Computed values

compound, case, method, remark, result
T-phase (P42/nmc) HfO2 (001) film with 6 layers of metal ions and vacuum on both sides, "indexed on a 3.6 × 3.6 × 5.2 Å cell, with 1 × (O replaced by 2 Cl) on each face per 25 Å² cell", r2SCAN+rVV10, the same calculation in HSE06 missed its lab check; it may have no barrier to the lower form; only metastable; the k-mesh can miss a band edge, mean bulk-based ionization potential (IP) of the top and bottom surfaces 9.25 eV
M-phase (P21/c) ZrO2 (-111) film with 6 layers of metal ions and vacuum on both sides, "with 2 H2O taken up on each face, doped with 1 Si for Zr per 44 Å² cell, dopants in the outermost cation layer", one-shot HSE06 on r2SCAN+rVV10 orbitals and geometries, not checked against measurements; includes a lasting rearrangement of the host; sensitive to the arrangement of H; the k-mesh can miss a band edge, "ionization potential (IP) at the face nearest the dopants 8.11 eV; ionization energy (IE) on the side opposite the dopants 7.35 eV; dopant-side electron affinity 2.70 eV; electron affinity (E_vac − E_C), far face 1.94 eV; calculated band-gap energy (counting any surface states) 5.41 eV"
vacuum-separated Hf0.5Zr0.5O2 (100) slab containing 6 cation planes and constructed from the antipolar orthorhombic structure (space group Pbca), "indexed on a 10.0 × 5.2 × 5.1 Å cell, Hf and Zr in alternate planes, with 2 × (O added as a peroxide) on each face per 27 Å² cell", HSE06 on r2SCAN+rVV10 geometries, this method missed its lab check; the k-mesh can miss a band edge, mean bulk-based ionization potential (IP) of the top and bottom surfaces 10.48 eV
free-standing (10-11) film of 6 cation layers cut from hexagonal (P-3m1) La2O3, "indexed on a 3.9 × 3.9 × 6.1 Å cell, 2×1 cell, with 3 H2O taken up on each face per 55 Å² cell", one-shot HSE06 on r2SCAN+rVV10 orbitals and geometries, this method missed its lab check; sensitive to the arrangement of H; the k-mesh can miss a band edge, mean bulk-based ionization potential (IP) of the top and bottom surfaces 6.08 eV
"substrate-free ultrathin film of anatase-type TiO2 (parent space group I41/amd, (101) orientation, 6 cation layers)", "2×1 cell, bare, doped with 1 Sr for Ti and 1 O vacancy per 39 Å² cell, dopants in the middle layers", r2SCAN+rVV10, not checked against measurements; the k-mesh can miss a band edge, ionisation energy on the higher-vacuum-level side 7.74 eV; E_vac − E_VBM at the surface with the lower E_vac 7.33 eV; EA (higher-vacuum-level surface) 5.33 eV; electron affinity E_ea of the termination with the lower vacuum energy 4.91 eV; calculated band-gap energy (counting any surface states) 2.42 eV
"substrate-free ultrathin film of anatase-type TiO2 (parent space group I41/amd, (101) orientation, 6 cation layers)", "2×1 cell, bare, doped with 1 La for Ti and 1 F for O per 39 Å² cell, dopants in the outermost cation layer", one-shot HSE06 on r2SCAN+rVV10 orbitals and geometries, not checked against measurements; the k-mesh can miss a band edge, ionization potential (IP) at the face nearest the dopants 6.31 eV; ionization energy (IE) on the side opposite the dopants 8.35 eV
a free-standing (010) film of 6 cation layers cut from polar orthorhombic (Pca21) Hf0.5Zr0.5O2, "polar axis c, Hf and Zr in alternate planes, 2×1 cell, bare, doped with 1 Ti for Hf per 53 Å² cell, dopants in the outermost cation layer", one-shot HSE06 on r2SCAN+rVV10 orbitals and geometries, not checked against measurements; the k-mesh can miss a band edge, "ionization potential (IP) at the face nearest the dopants 8.67 eV; ionization energy (IE) on the side opposite the dopants 8.84 eV; dopant-side electron affinity 3.27 eV; electron affinity (E_vac − E_C), far face 3.45 eV; calculated band-gap energy (counting any surface states) 5.40 eV"
vacuum-separated ZrO2 (111) slab containing 6 cation planes and constructed from the non-centrosymmetric orthorhombic structure (space group Pca2_1), "polar axis c, with 1 × (OH⁻ added on the positive face and H⁺ added on the negative face), doped with 1 Ge for Zr per 46 Å² cell, dopants in the middle layers", one-shot HSE06 on r2SCAN+rVV10 orbitals and geometries, not checked against measurements; sensitive to the arrangement of H; the k-mesh can miss a band edge, surface ionization energy at the positive end of the polarization 7.31 eV; IE of the P⁻ face 6.56 eV; EA (positive polar face) 2.31 eV; electron affinity of the negative polar surface 1.56 eV; calculated band-gap energy (counting any surface states) 5.00 eV
T-phase (P42/nmc) ZrO2 (101) film with 6 layers of metal ions and vacuum on both sides, "indexed on a 3.6 × 3.6 × 5.2 Å cell, bare, doped with 2 In for Zr and 1 O vacancy per 45 Å² cell, dopants in the outermost cation layer", r2SCAN+rVV10, not checked against measurements; the k-mesh can miss a band edge, "ionization potential (IP) at the face nearest the dopants 6.91 eV; ionization energy (IE) on the side opposite the dopants 7.00 eV; dopant-side electron affinity 3.02 eV; electron affinity (E_vac − E_C), far face 3.11 eV; calculated band-gap energy (counting any surface states) 3.89 eV"
a free-standing (110) film of 6 cation layers cut from rutile (P42/mnm) GeO2, "2×1 cell, bare, doped with 1 Si for Ge per 36 Å² cell, dopants in the second cation layer", r2SCAN+rVV10, not checked against measurements; the k-mesh can miss a band edge, "ionization potential (IP) at the face nearest the dopants 8.25 eV; ionization energy (IE) on the side opposite the dopants 8.19 eV; dopant-side electron affinity 6.06 eV; electron affinity (E_vac − E_C), far face 5.99 eV; calculated band-gap energy (counting any surface states) 2.20 eV"
M-phase (P21/c) HfO2 (001) film with 6 layers of metal ions and vacuum on both sides, "2×1 cell, bare, doped with 2 In for Hf and 1 O vacancy per 53 Å² cell, dopants in the outermost cation layer", r2SCAN+rVV10, not checked against measurements; the k-mesh can miss a band edge, "ionization potential (IP) at the face nearest the dopants 7.33 eV; ionization energy (IE) on the side opposite the dopants 7.40 eV; dopant-side electron affinity 4.34 eV; electron affinity (E_vac − E_C), far face 4.41 eV; calculated band-gap energy (counting any surface states) 2.99 eV"
M-phase (P21/c) HfO2 (111) film with 6 layers of metal ions and vacuum on both sides, "bare, doped with 1 La for Hf and 1 interstitial H per 49 Å² cell, dopants in the middle layers", r2SCAN+rVV10, not checked against measurements; the k-mesh can miss a band edge, ionisation energy on the higher-vacuum-level side 7.17 eV; E_vac − E_VBM at the surface with the lower E_vac 7.11 eV; EA (higher-vacuum-level surface) 2.69 eV; electron affinity E_ea of the termination with the lower vacuum energy 2.64 eV; calculated band-gap energy (counting any surface states) 4.48 eV
a free-standing (100) film of 6 cation layers cut from body-centred tetragonal (P42/mnm) AlN, "indexed on a 5.3 × 5.3 × 3.1 Å cell, 2×1 cell, with 2 H2O taken up on each face per 33 Å² cell", one-shot HSE06 on r2SCAN+rVV10 orbitals and geometries, not checked against measurements; sensitive to the arrangement of H; the k-mesh can miss a band edge, energy from the valence band maximum to the vacuum level (average of both surfaces) 6.06 eV; χ (mean of both faces) 2.16 eV; calculated band-gap energy (counting any surface states) 3.90 eV
a free-standing (001) film of 6 cation layers cut from monoclinic (P21/c) HfO2, "2×1 cell, bare, doped with 1 Ta for Hf and 1 N for O per 53 Å² cell, dopants in the middle layers", one-shot HSE06 on r2SCAN+rVV10 orbitals and geometries, not checked against measurements; the k-mesh can miss a band edge, ionisation energy on the higher-vacuum-level side 8.11 eV; E_vac − E_VBM at the surface with the lower E_vac 7.88 eV; EA (higher-vacuum-level surface) 3.15 eV; electron affinity E_ea of the termination with the lower vacuum energy 2.92 eV; calculated band-gap energy (counting any surface states) 4.97 eV
M-phase (P21/c) Hf0.5Zr0.5O2 (001) film with 6 layers of metal ions and vacuum on both sides, "Hf and Zr in alternate planes, 2×1 cell, bare, doped with 2 Sm for Hf and 1 O vacancy per 53 Å² cell, dopants in the second cation layer at the face with the lower vacuum level before doping", r2SCAN+rVV10, not checked against measurements; the k-mesh can miss a band edge; 4f levels left out, "surface ionization energy, face with the higher undoped-film vacuum level 8.14 eV; IE at the face with the lower vacuum level in the undoped film 6.97 eV; electron affinity of the surface that had the higher vacuum level before doping 4.31 eV; EA of the face with the lower vacuum level before doping 3.14 eV; calculated band-gap energy (counting any surface states) 3.82 eV"
vacuum-separated ZrO2 (001) slab containing 6 cation planes and constructed from the non-centrosymmetric orthorhombic structure (space group Pca2_1), "polar axis c, 1×2 cell, with 2 × (OH⁻ added on the positive face and H⁺ added on the negative face), doped with 2 Sm for Zr and 1 O vacancy per 53 Å² cell, dopants in the middle layers", one-shot HSE06 on r2SCAN+rVV10 orbitals and geometries, not checked against measurements; the doped film is only metastable; sensitive to the arrangement of H; the k-mesh can miss a band edge; 4f levels left out, surface ionization energy at the positive end of the polarization 7.29 eV; IE of the P⁻ face 7.79 eV; EA (positive polar face) 2.12 eV; electron affinity of the negative polar surface 2.62 eV; calculated band-gap energy (counting any surface states) 5.17 eV
unsupported (100) thin film of fluorite-structured CeO2 (Fm-3m) with 6 cation layers, "at +2% biaxial strain, bare", r2SCAN+rVV10, not checked against measurements; the k-mesh can miss a band edge, energy from the valence band maximum to the vacuum level (average of both surfaces) 7.11 eV; χ (mean of both faces) 5.33 eV; calculated band-gap energy (counting any surface states) 1.78 eV
vacuum-separated ZrO2 (001) slab containing 6 cation planes and constructed from the non-centrosymmetric orthorhombic structure (space group Pca2_1), "polar axis c, 1×2 cell, with 2 × (OH⁻ added on the positive face and H⁺ added on the negative face), doped with 1 Ba for Zr and 1 O vacancy per 53 Å² cell, dopants in the middle layers", one-shot HSE06 on r2SCAN+rVV10 orbitals and geometries, not checked against measurements; sensitive to the arrangement of H; the k-mesh can miss a band edge, surface ionization energy at the positive end of the polarization 7.16 eV; IE of the P⁻ face 6.56 eV; EA (positive polar face) 2.19 eV; electron affinity of the negative polar surface 1.59 eV; calculated band-gap energy (counting any surface states) 4.97 eV
a free-standing (110) film of 6 cation layers cut from rutile (P42/mnm) SnO2, "2×1 cell, bare, doped with 2 N for O and 1 O vacancy per 43 Å² cell, dopants in the second cation layer", one-shot HSE06 on r2SCAN+rVV10 orbitals and geometries, not checked against measurements; the k-mesh can miss a band edge, "ionization potential (IP) at the face nearest the dopants 8.63 eV; ionization energy (IE) on the side opposite the dopants 8.44 eV; dopant-side electron affinity 6.59 eV; electron affinity (E_vac − E_C), far face 6.40 eV; calculated band-gap energy (counting any surface states) 2.04 eV"
a free-standing (101) film of 6 cation layers cut from tetragonal (P42/nmc) Hf0.5Zr0.5O2, "indexed on a 3.6 × 3.6 × 5.2 Å cell, Hf and Zr in alternate planes, bare, doped with 1 Y for Hf and 1 interstitial H per 45 Å² cell, dopants in the middle layers", r2SCAN+rVV10, not checked against measurements; the doped film is only metastable; the k-mesh can miss a band edge, ionisation energy on the higher-vacuum-level side 7.13 eV; E_vac − E_VBM at the surface with the lower E_vac 6.95 eV; EA (higher-vacuum-level surface) 2.96 eV; electron affinity E_ea of the termination with the lower vacuum energy 2.78 eV; calculated band-gap energy (counting any surface states) 4.17 eV
vacuum-separated ZrO2 (001) slab containing 6 cation planes and constructed from the non-centrosymmetric orthorhombic structure (space group Pca2_1), "polar axis c, 1×2 cell, with 2 × (OH⁻ added on the positive face and H⁺ added on the negative face), doped with 1 Zn for Zr and 1 O vacancy per 53 Å² cell, dopants in the outermost cation layer at the polarization's negative face", r2SCAN+rVV10, not checked against measurements; sensitive to the arrangement of H; the k-mesh can miss a band edge, surface ionization energy at the positive end of the polarization 6.46 eV; IE of the P⁻ face 6.45 eV; EA (positive polar face) 2.67 eV; electron affinity of the negative polar surface 2.67 eV; calculated band-gap energy (counting any surface states) 3.79 eV
vacuum-separated Hf0.5Zr0.5O2 (100) slab containing 6 cation planes and constructed from the non-centrosymmetric orthorhombic structure (space group Pca2_1), "polar axis c, Hf and Zr in alternate planes, 1×2 cell, bare, doped with 1 Ce for Hf per 51 Å² cell, dopants in the second cation layer at the face with the lower vacuum level before doping", r2SCAN+rVV10, not checked against measurements; the k-mesh can miss a band edge, "surface ionization energy, face with the higher undoped-film vacuum level 7.58 eV; IE at the face with the lower vacuum level in the undoped film 7.33 eV; electron affinity of the surface that had the higher vacuum level before doping 5.77 eV; EA of the face with the lower vacuum level before doping 5.52 eV; calculated band-gap energy (counting any surface states) 1.81 eV"
a free-standing (-111) film of 6 cation layers cut from monoclinic (P21/c) ZrO2, "with 2 H2O taken up on each face, doped with 2 La for Zr and 1 O vacancy per 44 Å² cell, dopants in the second cation layer", one-shot HSE06 on r2SCAN+rVV10 orbitals and geometries, not checked against measurements; sensitive to the arrangement of H; the k-mesh can miss a band edge, "ionization potential (IP) at the face nearest the dopants 6.89 eV; ionization energy (IE) on the side opposite the dopants 7.31 eV; dopant-side electron affinity 1.56 eV; electron affinity (E_vac − E_C), far face 1.98 eV; calculated band-gap energy (counting any surface states) 5.33 eV"
(10-10) slab in vacuum with 6 cation layers cleaved from bulk wurtzite GaN (space group P6_3mc), "2×1 cell, bare, doped with 1 Sc for Ga per 33 Å² cell, dopants in the second cation layer", r2SCAN+rVV10, not checked against measurements; the k-mesh can miss a band edge, "ionization potential (IP) at the face nearest the dopants 5.72 eV; ionization energy (IE) on the side opposite the dopants 5.94 eV; dopant-side electron affinity 3.71 eV; electron affinity (E_vac − E_C), far face 3.93 eV; calculated band-gap energy (counting any surface states) 2.00 eV"